DFT results

| Compound | Symmetry | System | Functional | Remark | Result |
|---|---|---|---|---|---|
| NZr | Fm-3m, #225 | free-standing (100) slab, 1.83 nm thick,, 8 ML thick | RPBE on rescaled r²SCAN geometries | not checked against measurements | excess energy with respect to bulk at 0 K 0.096 eV per atom; (E − E_bulk)/A at 0 K (A the nominal surface area) 1.16 J m-2 |
| Cu | Fm-3m | free-standing 2.28 nm thick (110) film, 18 atomic layers | PBEsol on rescaled r²SCAN geometries | not checked against measurements | excess energy with respect to bulk at 0 K 0.117 eV per atom; (E − E_bulk)/A at 0 K (A the nominal surface area) 1.87 J m-2 |
| AlRh | Pm-3m, #221 | suspended 0.57 nm diameter [110]-oriented nanowire, 8 atoms per unit cell, composition Al4Rh4 | r2SCAN | not checked against measurements | excess energy with respect to bulk at 0 K 1.587 eV per atom; (E − E_bulk)/A at 0 K (A the nominal surface area) 2.72 J m-2 |
| NTa | P-6m2, #187 | free-standing (0001) slab, 0.72 nm thick,, atomic layers: 5, termination: Ta on both faces | PBEsol on rescaled r²SCAN geometries | not checked against measurements | energy ΔE above the bulk crystal at T = 0 K with Ta metal as the reservoir for atoms in excess of stoichiometry 0.629 eV per atom; nominal-area surface energy γ (0 K, excess atoms at the chemical potential of bulk Ta metal) 3.41 J m-2 |